Calculated properties

Q: What does HSE12s give for C2N2S3 [Pnma] (at 8 GPa)?
A: The calculated energy band gap is 3.24 eV.

Q: What does RS-DDH+SOC give for Hf2ZrSiC4 [P3m1] (P3m1 order with 30% unlike pairs)?
A: The calculated energy band gap is 1.55 eV.

Task: estimate the HSE result for monoclinic Pd3Au2Ga2 [C2/m] (-2% uniaxial strain along [001]).
Answer: calculated energy band gap 0.00 eV

Task: estimate the DD-RSH-CAM result for C6H18B3Cl6N3Ge3 [R3c].
Answer: calculated energy band gap 8.24 eV